I-4 Ni3P(110) on Fm-3m MgO(100) was studied in r²SCAN+rVV10 with HSE06 band edges (remark: this method failed a lab check: a barrier's change between two metals on one substrate), where its electron barrier height equals 3.02 eV and its hole barrier height equals 3.68 eV.

InGaP2(001) [zincblende (100)] covered by zirconium silicon sulfide (001) was studied in r²SCAN+rVV10 with HSE06 band edges (remark: this method failed a lab check: a barrier's change between two metals on one substrate), where its electron barrier height equals 1.67 eV and its hole barrier height equals 0.11 eV.

Within r²SCAN with HSE06 band edges, HfIr3 on CdZnTe2(001) (remark: this method failed its lab check) is found to have an electron barrier height of 0.76 eV and a hole barrier height of 0.72 eV.

Ti5Si4(001)/scandium diboride (11-20) was studied in r²SCAN+rVV10, where its ideal work of separation equals 3.57 J/m^2, its shortest interatomic distance across the interface equals 1.99 angstrom and its work function difference (Ti5Si4 minus ScB2) equals -0.19 eV.